{"compound": "C14H15N3S", "space_group": "P-1", "method": "r2SCAN+rVV10", "effective electron mass at 18° to the b* axis [m_0]": 1.3, "electron effective mass at 12° from [1−11] [m_0]": 1.8, "electron effective mass at 11° from [10−1] [m_0]": 5.0}